First-principles data

formula; space group; case; method; result
V₆W₅Mo; C2/m; niobium replacing tungsten (site 2 of 3), 1 in 10; PBEsol; DOS within ~0.4 eV of EF 0.950 states/eV per atom
Pd₄Au₂Cu₅(001); C2/m; 11.6 Å film; EAM (force field); specific surface energy 1.7 J/m2
Hf₂MoRu(110); P4/mmm; 11.4 Å film; r2SCAN; DOS within ~0.2 eV of EF 1.078 states/eV per atom
H8N2ClF; F-43m; -; vdW-DF3-opt2; E_form -0.8 eV per atom